First-principles data

## Sb3AsO2S4 (Cm)
rVV10 results
remark: doubtful
effective mass of electrons: 0.41 mₑ

## CaCl4Fr2 (I4/mmm, no. 139)
r2SCAN results
effective mass of electrons: 0.39 mₑ

## Hg2Zn3Se2Te3 (R3m)
HSE06 results
remark: doubtful: the gap is so narrow that the bands may be inverted
effective mass of electrons: 0.05 mₑ

## Ag2GaInSSe3 (P1, no. 1)
r²SCAN+rVV10 results
effective mass of electrons: 0.11 mₑ

## half-Heusler BiFeNb (F-43m, no. 216)
PBEsol results
effective mass of electrons: 0.33 mₑ

## calcium disulphide (I4/mcm, no. 140)
GLLB-SC results
effective mass of electrons: 0.58 mₑ

## Cl6KRb2Tl (R-3, no. 148)
r2SCAN results
effective mass of electrons: 0.92 mₑ

## KP2RbZn2 (P-3m1, no. 164)
LDA results
effective mass of electrons: 0.39 mₑ

## half-Heusler BiCoHf
HLE16 results
remark: doubtful
effective mass of electrons: 1.35 mₑ

## Ca3CdO4 (Pm-3m, no. 221)
r²SCAN+D3(BJ) results
effective mass of electrons: 0.27 mₑ

## Ag4Al4S5O3 (P1)
LDA results
effective mass of electrons: 0.25 mₑ

## ScAsSSe3 (P1)
TM results
effective mass of electrons: 0.62 mₑ

## Cs2IN3 (P4/mbm, no. 127)
r2SCAN results
effective mass of electrons: 0.65 mₑ

## Si5Sn (Imm2, no. 44)
SCAN+rVV10 results
remark: doubtful
effective mass of electrons: 0.26 mₑ

## Cd2HfO4 (C2/m, no. 12)
r2SCAN results
effective mass of electrons: 0.30 mₑ

## AsCd2P3Si2 (C2, no. 5)
mTASK results
effective mass of electrons: 0.35 mₑ

## KRbSeTe (P3m1, no. 156)
PBEsol results
remark: doubtful: the gap is so narrow that the bands may be inverted
effective mass of electrons: 0.21 mₑ

## YGaO2Se (P4mm)
HSE06 results
effective mass of electrons: 0.24 mₑ

## KAcPH (P4/nmm)
r2SCAN results
effective mass of electrons: 0.89 mₑ

## CdMg2Te5Zn2 (Imm2, no. 44)
HLE16 results
effective mass of electrons: 0.20 mₑ

## RbCdIrBr6 (P312)
HISS results
remark: doubtful
effective mass of electrons: 4.04 mₑ

## B5N4Sb (I-4, no. 82)
HSE06 results
effective mass of electrons: 0.34 mₑ

## CdPSbSi (I212121, no. 24)
r2SCAN results
effective mass of electrons: 0.13 mₑ

## In2LiS2Sb (I-4m2, no. 119)
LAK results
effective mass of electrons: 0.12 mₑ

## AlCuHg2S2Se2 (Fmm2, no. 42)
TM results
remark: doubtful: the gap is so narrow that the bands may be inverted
effective mass of electrons: 0.06 mₑ

## Au2Rb2S3Se (Amm2, no. 38)
mTASK results
effective mass of electrons: 0.79 mₑ

## As3PTe6 (Cm, no. 8)
HSE06+D3(BJ) results
effective mass of electrons: 0.14 mₑ

## F4GaLi (Cmmm, no. 65)
PBEsol results
effective mass of electrons: 0.62 mₑ

## BiNaSTe (R3m, no. 160)
PBEsol results
effective mass of electrons: 0.16 mₑ

## F6SnSr (Fm-3m, no. 225)
r2SCAN results
effective mass of electrons: 0.71 mₑ

## Al5As3Se3 (Pmm2, no. 25)
PBEsol results
effective mass of electrons: 0.30 mₑ

## TaPtGa (F-43m)
r2SCAN results
effective mass of electrons: 0.22 mₑ